Simulation summary

1. one-layer CuAlP2S6 sheet adopting the CuInP2S6 structure, polarization up, relaxed from polar initial positions: r2SCAN+rVV10 (remark: this method missed its lab check; another form is lower than the polar one) mobile-ion displacement above the layer middle 1.255 Å